compound	symmetry	case	theory	remark	result	measured
Au3AsTe4	#121	+2.25% (001) biaxial strain	r2SCAN+D4	-	near-Fermi-level density of states (DOS, window half-width ≈ 0.2 eV) 0.412 states/eV per atom; E_strain 3.369 meV atom⁻¹; average in-plane stress (tensile positive) 0.770 GPa	-
BePb3S2Te2	R3m	-	r²SCAN	without LO-TO splitting	highest optical phonon frequency at Γ 442 1/cm	-
Na2LaTlI6	R3	-	GGA-PBEsol	-	ΔEf -1.39 eV atom⁻¹	-
NiCuBa2O4	#12	-2% (001) biaxial strain	SCAN0	-	theoretical band-gap energy 4.03 eV	-
kawazulite (Bi2Te2Se)	-	uniaxial strain ∥ [1-100]: -1.5%	PBE0	-	theoretical band-gap energy 1.24 eV	unstrained Bi2Te2Se (R-3m): band gap 0.3 eV
wurtzite AlN	P63mc	+1.5% shear strain between [0001] and [1-100]	MEAM (force field)	-	E_strain 0.506 meV atom⁻¹; tangential stress 1.035 GPa	-
AlGa2CdBa	#119	-	GGA-PBEsol	-	cell volume per atom 22.9 A^3/atom	-
SnCa2SiAs4	#82	-	PET-OMAD-S (machine-learned potential)	-	cell volume per atom 26.0 A^3/atom	-
Mo7Ti	#123	-	r²SCAN	-	crystal density 9.573 g/cm3; average nearest-neighbor distance 2.724 Å; unit-cell parameter a 4.450 Å; lattice parameter c 6.303 Å; average Ti-site bond length (8 nearest neighbors) 2.732 Å	-
SrO3	#41	-	GGA-PBEsol	-	ΔEf -1.51 eV atom⁻¹	-
Pb3GeS4	Amm2	-	DFT-LDA	doubtful	hole conductivity effective mass (directional harmonic mean) 0.176 m_e	-
SrBi2O4	C2/m	+1.5% biaxial strain in the (100) plane, other dimensions held	rVV10	-	softest optical mode frequency at q = 0 (negative if unstable) 36.18 1/cm	-